DFT results

Formula & Case & Theory & Remark & Integrated IR intensity of a single line as high as the loss peak, per cell [km/mol] \\
\hline
(101)-oriented alpha-cristobalite SiO₂ with 4.9 Q3 Si-OH surface sites per nm² & loss peak (mostly the O-H stretch of weakly hydrogen-bonded OH bonded to Si; the lower in wavenumber of 2 such) in the infrared difference spectrum (after less before, reacting groups only, field normal to the surface, 20 cm-1 line width) of the step O-HfCl3* + glycol → O-HfCl2(OCH2CH2OH)* + HCl (earlier: HfCl4 binds at O-H and loses Cl as HCl), 1.6 nm² cell & r²SCAN+rVV10 & not checked against measurements; the product may have lower forms & 14 \\
amorphous InGaZnO₄ with 6.9 OH/nm² & loss peak (mostly the O-H stretch of hydrogen-bonded OH bonded to Ga and In) in the infrared difference spectrum (after less before, reacting groups only, field normal to the surface, 20 cm-1 line width) of the step O-H* + AlMe3 → O-AlMe2* + CH4, 1.2 nm² cell & r²SCAN+rVV10 & not checked against measurements; one small patch, and a learned potential made the glass; the product may have lower forms & 9.3 \\
bare Mo(110) & loss peak (mostly the symmetric N-H stretch of NH2 bonded to two Mo) in the infrared difference spectrum (after less before, reacting groups only, field normal to the surface, 20 cm-1 line width) of the step NH2* → NH* + H* (earlier: NH2 is adsorbed alone), 1.1 nm² cell & r²SCAN+rVV10 & not checked against measurements; the product may have lower forms & 1.7 \\
adsorbate-free Ru(0001) & loss peak (mostly the C-O stretch of CO bonded to W; the higher in wavenumber of 2 such) in the infrared difference spectrum (after less before, reacting groups only, field normal to the surface, 20 cm-1 line width) of the step W(CO)5* → W(CO)4* + CO* (earlier: W(CO)6 dissociates at its bond to CO), 1.0 nm² cell & r²SCAN+rVV10 & not checked against measurements; the product may have lower forms & 290 \\
otherwise clean Si0.25Ge0.75(001)-2×1 & loss peak (mostly the Si-H stretch of SiH bonded to two Ge and Si) in the infrared difference spectrum (after less before, reacting groups only, field normal to the surface, 20 cm-1 line width) of the step H* + H* → H2(g) (at neighbouring atoms of two dimers in one row (Si-H and Si-H)), 2.5 nm² cell & r²SCAN+rVV10 & not checked against measurements; the product may have lower forms & 17 \\
hydroxylated α-Al2O3(0001), with 15.3 bridging OH per nm² & loss peak (mostly the O-H stretch of OH bonded to two Al; the lower in wavenumber of 2 such) in the infrared difference spectrum (after less before, reacting groups only, field normal to the surface, 20 cm-1 line width) of the step O-H* + RuCp2 → O-Ru(C5H5)* + CpH, 1.4 nm² cell & r²SCAN+rVV10 & not checked against measurements; the product may have lower forms & 1.8 \\